Silicon-site rhenium in tetragonal SiS$_2$ (1 out of 8) was studied in PBEsol+SOC, where its total spin moment m$_s$ of the cell equals 0.950 μB, its maximum spin magnetic moment on a single atom equals 0.548 μB and its largest orbital moment magnitude on any atom equals 0.011 μB. Within r2SCAN+rVV10, cadmium-site manganese (next to 3 S and 1 Te) in Cd$_3$S$_2$Te [Cm, No. 8] (1 out of 15) is found to have a total spin moment m$_s$ of the cell of 5 μB and a maximum spin magnetic moment on a single atom of 4.354 μB. Within r²SCAN, a neutral fluorine interstitial in Na$_3$BS$_3$ [C2/c, No. 15] (simulation box of 28 atoms) (remark: doubtful) is found to have a total spin moment m$_s$ of the cell of 0.470 μB and a maximum spin magnetic moment on a single atom of 0.163 μB. Within r²SCAN, P substituting for O in SrCu2O2 [I41/amd] (1 in 20) is found to have a total spin moment m$_s$ of the cell of 1 μB and a maximum spin magnetic moment on a single atom of 0.185 μB. Oxygen-site phosphorus (next to 1 Ni and 2 W) in wolframite NiWO$_4$ (1 out of 16) was studied in GGA-PBEsol (remark: not the ground state), where its total spin moment m$_s$ of the cell equals 5.022 μB and its maximum spin magnetic moment on a single atom equals 1.309 μB. Ba substituting for La in SrLa2O4 [Cmcm] (25% Ba) was studied in r²SCAN, where its total spin moment m$_s$ of the cell equals 1 μB. Within GGA-PBEsol, a neutral Ag vacancy in CaAgF4 [C2/c] (24-atom cell) is found to have a total spin moment m$_s$ of the cell of 1 μB and a maximum spin magnetic moment on a single atom of 0.251 μB. Er substituting for Y in Y2C3N6 [C2/m] (25% Er) was studied in GGA-PBEsol, where its total spin moment m$_s$ of the cell equals 3 μB and its maximum spin magnetic moment on a single atom equals 2.808 μB. Within GGA-PBEsol, a neutral oxygen vacancy (site 1 of 2) in SrCaCr$_2$O$_8$ [I$\bar{4}$m2, No. 119] (simulation box of 36 atoms) is found to have a total spin moment m$_s$ of the cell of 1.975 μB and a maximum spin magnetic moment on a single atom of 0.687 μB. Within AK13, tellurium-site bismuth (next to 1 Cd and 3 Mg) in Mg$_3$Cd$_3$S$_4$Te$_2$ [P3m1, No. 156] (1 out of 8) (remark: doubtful: the moment doesn't fit the electron count, so bands are partly filled on this k-mesh) is found to have a total spin moment m$_s$ of the cell of 0.833 μB and a maximum spin magnetic moment on a single atom of 0.347 μB. Ge substituting for Te in MgTe [F-43m] (1 in 16) was studied in optPBE-vdW, where its total spin moment m$_s$ of the cell equals 1.998 μB and its maximum spin magnetic moment on a single atom equals 0.524 μB. Within r²SCAN, a neutral Ti-on-Sr antisite (site 1 of 2) in Sr3Ti2SnO9 [P-3m1] (30-atom cell) (remark: doubtful: the cell isn't fully relaxed) is found to have a total spin moment m$_s$ of the cell of 2 μB and a maximum spin magnetic moment on a single atom of 1.528 μB. Calcium-site gadolinium in Ca$_2$SnO$_4$ [Pbam, No. 55] (1 out of 8) was studied in r²SCAN (remark: doubtful), where its total spin moment m$_s$ of the cell equals 6.985 μB and its maximum spin magnetic moment on a single atom equals 6.755 μB. Mercury-site gallium (5-fold site) in HgTeO$_3$ [P$\bar{1}$, No. 2] (1 out of 8) was studied in SOGGA, where its total spin moment m$_s$ of the cell equals 0.974 μB and its maximum spin magnetic moment on a single atom equals 0.166 μB. Within LDA, a neutral sodium vacancy in Na$_2$AgCl$_3$ [I4/mmm, No. 139] (simulation box of 30 atoms) (remark: doubtful) is found to have a total spin moment m$_s$ of the cell of 0.001 μB and a maximum spin magnetic moment on a single atom of 0.000 μB. A neutral silicon self-interstitial in Zn$_2$SnSiAs$_4$ [I$\bar{4}$2m, No. 121] (simulation box of 32 atoms) was studied in GGA-PBEsol (remark: doubtful), where its total spin moment m$_s$ of the cell equals 0.474 μB and its maximum spin magnetic moment on a single atom equals 0.047 μB. Pd substituting for Ag (site 4 of 4) in Ag4CdGe2S7 [Cc] (1 in 8) was studied in r²SCAN, where its total spin moment m$_s$ of the cell equals 1 μB and its maximum spin magnetic moment on a single atom equals 0.492 μB. Oxygen-site phosphorus (4-fold site) in Ca$_2$ZnO$_3$ [Cmc2$_1$, No. 36] (1 out of 24) was studied in GGA-PBEsol, where its total spin moment m$_s$ of the cell equals 1 μB and its maximum spin magnetic moment on a single atom equals 0.236 μB. Within vdW-DF2, germanium-site indium in K$_2$MgGeS$_4$ [C2, No. 5] (1 out of 4) is found to have a total spin moment m$_s$ of the cell of 0.912 μB and a maximum spin magnetic moment on a single atom of 0.135 μB. Cadmium-site sodium in CdIn$_2$O$_4$ [I4$_1$/amd, No. 141] (1 out of 4) was studied in OFR2, where its total spin moment m$_s$ of the cell equals 1 μB and its maximum spin magnetic moment on a single atom equals 0.113 μB. Within HSE, a neutral zirconium vacancy in Li$_2$MnZrSe$_4$ [P2/m, No. 10] (simulation box of 32 atoms) (remark: not the ground state) is found to have a total spin moment m$_s$ of the cell of 16 μB and a maximum spin magnetic moment on a single atom of 4.310 μB. Within LDA+U, lithium-site manganese in cation-ordered rock-salt Li$_3$NbO$_4$ (1 out of 12) is found to have a total spin moment m$_s$ of the cell of 4 μB and a maximum spin magnetic moment on a single atom of 4.345 μB. Within PBEsol+SOC, a Sb-for-Zn substitution (SbZn) (next to 3 S and 1 Te) in rhombohedral Zn4SSeTe2 [R3m] (site fraction 1/16) (remark: doubtful: the moment doesn't fit the electron count, so bands are partly filled on this k-mesh) is found to have a total spin moment m$_s$ of the cell of 0.853 μB, a maximum spin magnetic moment on a single atom of 0.206 μB and a largest orbital moment magnitude on any atom of 0.004 μB. Tantalum-site hafnium in wolframite-type ScTaO$_4$ [P2/c, No. 13] (25% Hf substitution) was studied in r2SCAN+D3(BJ), where its total spin moment m$_s$ of the cell equals 1 μB and its maximum spin magnetic moment on a single atom equals 0.160 μB.